Calculated properties

Au at an interstitial site in monoclinic HfO2 (space group P2_1/c, #14) (lowest-energy configuration for each charge state) was studied in HSE (remark: a doubtful state; not checked against measurements), where its lowest principal value of the elastic dipole tensor for q = -1, EF = E_VBM (positive = expansive) equals 9.0 eV, its middle eigenvalue of the elastic dipole tensor, charge state -1, EF at the valence band maximum (positive for lattice expansion) equals 18.9 eV and its highest principal component of the elastic dipole tensor, P_max (charge state -1, Fermi level at the valence band maximum, positive for expansion of the host) equals 23.2 eV.
La2B3Cl (space group P-6m2, #187) (DFT-r2SCAN optimised crystal structure) was studied in r2SCAN with spin–orbit coupling + Boltzmann transport with a constant mean free path (remark: not checked against measurements), where its transverse Lorentz-force magnetoresistance Δρ/ρ (mean over three axes, B × MFP = 100 T nm) equals 3.0 %, its transverse Lorentz-force magnetoresistance Δρ/ρ (mean over three axes, B × MFP = 1000 T nm) equals 83 %, its longitudinal orbital magnetoresistance Δρ/ρ at Bℓ = 100 T nm, averaged over three axes equals 1.4 % and its longitudinal orbital magnetoresistance Δρ/ρ at Bℓ = 1000 T nm, averaged over three axes equals 26 %.
Within rev-vdW-DF2, the reaction CH3C(CH3)O* → CH3CCH3* + O* on Al-terminated γ-TiAl(110) (remark: not checked against measurements) is found to have an energy of reaction with all species adsorbed separately of -0.84 eV.
the breaking of the Ge-Si bond in a cluster model of SiGe, Ge(SiH3)F2-SiH3, on reaction with OH⁻ in the aqueous phase (3 additional explicit H₂O, etchant at 1 mol L⁻¹, associative reaction path) was studied in ωB97M-V/SMD//B3LYP-D4 (remark: this method missed its lab check; ωB97M-V's barriers for Ge and SiGe are far above those from measured etch rates), where its Gibbs energy of activation at 25 °C taken as the largest increase from the reactants or any preceding minimum equals 119.6 kJ mol⁻¹, its log10 of the pseudo-first-order Eyring rate constant per bond in s⁻¹ at 25 °C and 1 mol/L etchant equals -8.2 and its log10 of the dilute-limit bimolecular TST rate constant per bond in M⁻¹ s⁻¹ at 25 °C equals -0.2.